Computed values

- C2H9N4O4Sb (#9): SevenNet-0+D3(BJ) (machine-learned potential) bulk modulus 18 GPa
- Pd6CoAl2 (Fmmm), +2% biaxial strain in the (001) plane, other dimensions held: PET-OMat-S (machine-learned potential) E_strain 11.44 meV/atom, mean biaxial stress (tension positive) 5.960 GPa